Calculated properties

ordered Sc0.8Al0.2N (space group No. 166) / GGA-PBEsol (remark: without LO-TO splitting) / highest phonon wavenumber at q = 0 (without LO–TO splitting): 689 cm⁻¹
ZnPbO2, sheet / LDA (remark: without LO-TO splitting) / highest phonon wavenumber at q = 0 (without LO–TO splitting): 537 cm⁻¹